First-principles data

- rhombohedral Ag3NO3Se (R3c), bromine-for-oxygen substitution, 1 out of 12: optB88-vdW calculated widest gap near the Fermi level 0.878 eV, calculated gap between filled and empty levels 0.000 eV
- tetragonal PtTl2Cl5Br (I4mm): r2SCAN calculated widest gap near the Fermi level 1.702 eV, calculated gap between filled and empty levels 1.702 eV
- cubic AlN (Fm-3m): r²SCAN-L calculated widest gap near the Fermi level 5.186 eV, calculated gap between filled and empty levels 5.186 eV [experiment: AlN (wurtzite, P63mc): band gap 6.23 eV (direct)]
- Cd4OF6 (P42/nmc), neutral F vacancy (site 1 of 2), 44-atom cell: HSE06 calculated widest gap near the Fermi level 3.262 eV, calculated gap between filled and empty levels 0.000 eV